Simulation summary

Compound, Symmetry, System, Method, Remark, Result
amorphous Al₂O₃ film surface with an areal OH density of 7.2/nm², -, "dicarbonyl(methylcyclopentadienyl)(nitrosyl)molybdenum adsorbed on a full inhibitor layer of bis(dimethylamino)dimethylsilane (bound by SiMe2(NMe2)2 + H* → SiC4H12N* + C2H7N; 1.8 per nm²), 1.11 nm² cell", optB88-vdW//r2SCAN+rVV10, not checked against measurements; one patch of a glass that a learned potential made; the slab has a lower form, ΔE_ads for the molecularly adsorbed state (negative = stable) -0.84 eV
"slab model of the orthorhombic Pca21 Hf₀.₅Zr₀.₅O₂ (101) surface (free-standing, 16 cation layers)", -, "polar axis c, Hf and Zr in alternate planes, bare", r2SCAN+rVV10, "not checked against measurements; unsure, as the film's gap is nearly or fully closed in r2SCAN+rVV10; includes the effect of the field from its faces' net charge; it may have no barrier to the lower form; only metastable", "surface excess energy per unit area relative to the parent crystal, averaged over both sides 2.445 J/m^2; total energy relative to the bulk m-phase (P21/c) 389.7 meV per cation; E_rel with respect to the lowest minimum located for this film 63 meV per cation"
transgranular (lattice) diffusion of Ni in fcc Ag, -, -, RPBE, the same calculation in r2SCAN missed its lab check, "energy of Ni in the substitutional position above its ground-state configuration there 0.00 eV; relative energy of the substitutional Ni–vacancy pair on Ag sites, referenced to the most stable Ni state there 0.64 eV; E(Ni interstitial or interstitialcy) − E(most stable Ni state there) 1.74 eV"
amorphous In-Ga-Zn oxide (In:Ga:Zn = 1:3:6), -, "Zn atom (bonded to 5 O; 3.93 Å from the defect) at an O vacancy (charge 0; the missing O was bonded to 2 Ga and 2 Zn; nearest metals Ga at 1.4 Å, Ga at 1.6 Å, Zn at 2.1 Å, Zn at 2.5 Å and Zn at 3.3 Å)", DFT (r2SCAN), such values missed their lab check; a learned potential made the glass, C_Q (e²qQ/h) of ⁶⁷Zn -20.1 MHz; quadrupole asymmetry parameter η 0.23
"the aqueous conversion of [TiO(C2H4NO2)(OH)2(H2O)]⁻ (distorted octahedral, singlet, ligand bound by 1 amine N and 1 carboxyl O) to [TiO(C2H4NO2)(OH)2]⁻ (square pyramidal, singlet, ligand bound by 1 amine N and 1 carboxyl O)", -, "balanced by liquid water; ligand, in any protonation state: glycinate", PBE0-D3(BJ)/SMD//B3LYP-D4 with no outer waters, not checked against measurements, change in standard Gibbs free energy at 25 °C -10.6 kJ mol⁻¹
gaseous GaMe2(OEt), -, name: ethoxodimethylgallium, binary-encounter-Bethe (BEB) theory on Hartree-Fock orbitals with an ωB97M-V threshold, not checked against measurements, total electron impact ionisation cross-section at 10 eV 0.0516 Å²; total electron impact ionisation cross-section at 12 eV 0.417 Å²; total electron impact ionisation cross-section at 15 eV 1.49 Å²; total electron impact ionisation cross-section at 20 eV 4.92 Å²; total electron impact ionisation cross-section at 30 eV 9.96 Å²; total electron impact ionisation cross-section at 50 eV 14.4 Å²
reaction NH3* → NH2* + H* on Ru(0001) precovered with 1.3 dmpd per nm², -, "1.59 nm² cell, dmpd: 2,4-dimethylpentadienyl", r2SCAN+rVV10//rev-vdW-DF2, the same calculation in rev-vdW-DF2 missed its lab check on clean surfaces' barriers; any barrier to entering the layer is left out, transition-state energy referenced to the vapour-phase reactant 0.15 eV
non-crystalline In–Ga–Zn oxide with [In]:[Ga]:[Zn] = 1:3:2, -, "Ga atom (with a share of the trapped electrons; neighbours O at 1.80, 1.86 and 1.96 Å; nearest metal Ga at 2.47 Å; 1.45 Å from the defect) at an O vacancy (charge 0; the missing O was bonded to 3 Ga; nearest metals Ga at 1.4 Å, Ga at 1.7 Å, Ga at 2.1 Å, Ga at 3.5 Å and Ga at 3.5 Å)", LAK ΔSCF on r2SCAN geometries, not checked against measurements; a learned potential made the glass, Ga 2p binding energy relative to the average for gallium in the defect-free film -0.63 eV
fully strained Al₀.₅Ga₀.₅N on (0001) GaN, -, mean line of the regular Ga atoms inside the Al0.5Ga0.5N in a stack, PBEsol ΔSCF on HSE06 geometries, one small model of the interface; the alloy is an ordered stand-in; includes this model's interface dipole, gallium 2p binding energy minus its average over the interior of the GaN 0.19 eV
substitutional Cl at the O site in a-InGaZnO with In:Ga:Zn = 1:1:4, -, "at an O site originally bonded to Zn at 1.97 Å, Zn at 1.97 Å, In at 2.08 Å, In at 2.48 Å", DD-PBE0, a learned potential made the glass; not checked against measurements; one site in one model; includes a lasting rearrangement of the glass, E_CBM - E(1+/1-) -0.64 eV
4-layer stack of H-MoTe2 in AbA BcB CaC AbA stacking, -, "sites lettered from the bottom, anions in capitals, in an applied vertical field D/ε0, positive upward, atoms held fixed", r2SCAN+rVV10, not checked against measurements, computed bandgap at an external field of -2 V/nm 0.834 eV; computed bandgap at an external field of -1 V/nm 1.024 eV; computed bandgap at an external field of -0.4 V/nm 1.031 eV; computed bandgap at an external field of 0 V/nm 1.007 eV; computed bandgap at an external field of 0.4 V/nm 0.926 eV; computed bandgap at an external field of 1 V/nm 0.774 eV
"vacancy-compensated Al-doped Pca2₁ Hf₀.₅Zr₀.₅O₂, Al on 6.25% of cation sites and vacancies on 1.56% of O sites", -, "clamped to the polar phase's (001) plane at 0% biaxial strain, in its own lowest orientation, one quasi-random Hf15Zr15Al2O63 cell", DFT (r2SCAN), not checked against measurements, pseudocubic short-axis length 5.030 Å; second-longest pseudocubic lattice parameter 5.065 Å; maximum pseudocubic lattice parameter 5.261 Å
3C-carborundum, F4̄3m, "Er_Si center, charge -1", PBEsol (partly with r2SCAN force constants) + T-matrix, "not checked against measurements; the defect's scattering is probably a little low; a weak resonance can come from the cell's size; from a small supercell, whose images affect the defect strongly", resonance frequency for phonon scattering 3.1 THz
cubic CoSi₂ (cobalt disilicide), Fm3̄m, "boron atoms randomly occupying silicon lattice sites, 5.8 per 100 lattice sites, or 9% of the Si sites", DFT (PBEsol), many defects may have changed form on relaxing, closest B···B contact 3.04 Å; minimum interatomic distance r_min for B-Co pairs 1.98 Å; minimum interatomic distance r_min for B-Si pairs 2.14 Å; closest Co···Co contact 2.56 Å; minimum interatomic distance r_min for Co-Si pairs 2.18 Å; closest Si···Si contact 2.43 Å
interstitial hydrogen near the interfaces of SiO₂ with the two polar faces of GaN, -, "5.0 Å into the GaN from interface 1, the Ga face, (0001), of GaN against SiO2, bonded to 1 N at charge +1, bonded to 3 Ga at charge -1", hybrid DFT (HSE06), one site in one model, "net spin moment of the cell at charge 0 1 Bohr magnetons; atomic charge of H in the intrinsic atomic orbital basis, charge state 0 0.05 e; maximum Hirshfeld spin moment on a single atom (H), charge state 0 0.35 Bohr magnetons"
am-SiO₂ with a surface OH concentration of 4.1 per nm², -, "O atom (in C7H6O; bonded to C, and to Si of the surface; accepting an H bond from O) of reacted benzaldehyde (inserted into a surface Si-O bond), coverage 0.69 per nm²", r2SCAN on r2SCAN+rVV10 geometries, "one small patch, and a learned potential made the glass; the surface is metastable, as it has a lower form; other products may be lower", "Bader charge on O in the ground state -1.38 e; O Bader charge (core-hole state, incl. hole charge) -0.80 e; screening electrons gained by the adsorbate with the core hole (Bader count, which overstates charge transfer) 0.26"
the gas-phase dissociation Ru(allyl)Cl(CO)⁺ → Ru(allyl)(CO) + Cl⁺, -, -, ωB97M-V//ωB97X-D3(BJ), not checked against measurements, dissociation energy D_0 8.69 eV
fourth intermediate in the aqueous cleavage of the Si-N bond of Si(NH2)3-NHSi(CH3)3 (a cluster model of SiCN) by acid hydrolysis with H3O⁺, -, "3 further explicit waters, etchant at 1 mol/L, associative path; at this point: adduct", ωB97M-V/SMD//B3LYP-D4, -, Wiberg bond index (WBI) for the Si-N bond to the departing group 0.55; intrinsic atomic orbital partial charge on the central silicon atom 1.75 e; charge of the departing N atom in the intrinsic atomic orbital basis -0.95 e; Wiberg bond index of the newly formed Si–O bond 0.80
anatase TiO₂ supercell of 8 formula units with 4 Ti replaced by In and 2 O vacancies, -, "lowest arrangement found, stress-free, space group C2/m, the ideal anatase cell's axes a ≤ b", DFT (PBEsol), the same calculation in PBEsol on the r2SCAN+rVV10 structure missed its lab check; the anatase cell is partly reconstructed, high-frequency dielectric constant along a 4.42; electronic dielectric constant ε∞ along b 4.61; optical dielectric constant along the c axis 4.70
monoclinic zirconium(IV) oxide, -, "Ca_Zr center, net spin 0 μB at charge 0 and 1 μB at charge -1", hybrid DFT (HSE06), one charge is never the lowest (negative U); from an extrapolated curve; such values missed their lab check, "relaxation energy in charge state 0, from the equilibrium geometry of charge state -1 2.91 eV"
a-Si₃N₄ with an areal density of 4.3 per nm² for NH₂ and 4.3 per nm² for NH, -, "reaction [C4H11O3Si]* + Ru(tmm)(CO)3 → [C4H11O3Si]Ru(tmm)(CO)2* + CO (Ru(tmm)(CO)3 = tricarbonyl(trimethylenemethane)ruthenium) at a full inhibitor layer of butyltrihydroxysilane (bound by Si(nBu)(OH)3 + NH2* → SiC4H11O3* + NH3; 3.4 per nm²), 1.16 nm² cell, gas at 10 Pa", transition-state theory on ωB97M-V//r2SCAN+rVV10, not checked against measurements; its edge-sharing tetrahedra may be unusually reactive; one patch of a glass that a learned potential made; the slab has a lower form; with estimated vibrations, Arrhenius activation energy of the surface reaction starting from the adsorbed state at 250 °C 2.00 eV; log10[k(250 °C)/s⁻¹] for the adsorbed precursor state reacting -5.8; log10 of the reverse rate constant in s⁻¹ at 250 °C 7.7; log10 of the reactive sticking coefficient at 250 °C -18.5
a-In-Zn-O (cation ratio In:Zn = 1:1), -, "In atom (bonded to 5 O; 3.19 Å from the defect) at an O vacancy holding one H (charge +1; as H on metal; the missing O was bonded to 4 In; nearest metals In at 2.1 Å, In at 2.2 Å, In at 2.8 Å, Zn at 3.2 Å and In at 3.2 Å)", DFT (r2SCAN), "such values missed their lab check, which had only other elements; a learned potential made the glass; includes a lasting rearrangement of the glass", quadrupole coupling constant C_Q of ¹¹⁵In 228 MHz; quadrupole asymmetry parameter η 0.46
isolated neutral Al–Zr atom pair, -, "lowest electronic state found, classical scattering by the repulsive part of the potential, by centre-of-mass energy", scalar-relativistic r2SCAN, not checked against measurements, MTCS at 100 eV 3.84 Å²; MTCS at 300 eV 2.17 Å²; MTCS at 1000 eV 1.04 Å²; MTCS at 3000 eV 0.488 Å²
"Sn-substituted Si (Fd-3m, dopant site fraction 3.12%, dopant density 1.5×10²¹ cm⁻³)", -, "periodic array of neutral dopants, at the undoped r2SCAN lattice, no spin-orbit coupling", TASK on r2SCAN geometries, the same calculation in HSE06 missed its lab check, computed ΔEg on doping (host-like band edges) -0.071 eV